Simulation summary

Formula  Symmetry  Functional  Elastic constant C44 [GPa]
Ga3InSe4  No. 156  PET-OMat-S+D3(BJ) (machine-learned potential)  10.66